- trigonal C2 Si1 Ta1 in P3m1, P3m1 order with 38% unlike pairs: PBE density 7.776 g/cm^3, mean NN distance 1.971 Å, length of lattice vector a 3.231 Å, lattice parameter c 22.02 Å
- Pb6C5Ge in Cm: PBE density 9.027 g/cm^3, mean NN distance 2.353 Å, length of lattice vector a 17.18 Å, lattice constant b 3.843 Å, lattice parameter c 7.874 Å, lattice angle β of the conventional cell 103.2 degrees